First-principles data

Q: What does DFT-PBEsol give for neutral N on the Al site (site 2 of 3) in Al6N5P (P31m) (36-atom cell, from the pure elements)?
A: The formation enthalpy is 9.19 eV.

Q: What does DFT-r2SCAN give for Nb substituting for Ti in K2TiAs2 (Ibam) (1 in 6)?
A: The calculated largest energy gap near the Fermi level is 0.223 eV and the calculated E_LUMO − E_HOMO is 0.076 eV.

Task: estimate the PET-MAD-S 1.6 (machine-learned potential) result for TaNb2 (Cmmm).
Answer: ΔHf -0.01 eV/atom

Q: What does DFT-HSE06 give for a neutral Sn interstitial in Y5SnTe4 (I4/m) (30-atom cell, from the pure elements) (remark: doubtful: it includes the strain energy of another functional's geometry)?
A: The formation enthalpy is 3.15 eV.

Task: estimate the WC result for the Mg3IrAu2 (110) surface (P4/mmm) (11.0 Å film).
Answer: DOS within ~0.2 eV of EF 0.415 states/eV per atom

Q: What does DFT-r2SCAN give for Pt8AgPd3Ge4 (Cm)?
A: The V/N is 15.4 Å³/atom.

Task: estimate the DFT-HSE06 result for the In2CrTeO8 (010) surface (Cmmm) (6.9 Å film) (remark: doubtful: this k-mesh is coarse for a metal).
Answer: E_vac − E_CBM 6.13 eV

Task: estimate the DFT-PBEsol result for substitutional Ti on the vanadium site (site 1 of 2) in V4MoRh5 (P4/mmm) (12.5% Ti).
Answer: DOS within ~0.4 eV of EF 1.032 states/eV per atom

Task: estimate the HSE12 result for the (11-20) surface of CoAg (P3m1) (5.4 Å film) (remark: doubtful: it includes the strain energy of another functional's geometry).
Answer: E_surf 1.22 J m-2

Task: estimate the evGW@r²SCAN result for stannite copper cadmium tin sulphide (I-42m).
Answer: calculated E_LUMO − E_HOMO 0.231 eV

Task: estimate the DFT-r2SCAN result for substitutional Al on the In site (next to 6 Au and 4 Cu) in Au3CuIn2 (P4mm) (1 in 8).
Answer: DOS within ~0.4 eV of EF 0.318 states/eV per atom

Task: estimate the DFT (LDA) result for a neutral vacant Rh site in Cr2RhN (P-6m2) (36-atom cell).
Answer: DOS within ~0.4 eV of EF 0.992 states/eV per atom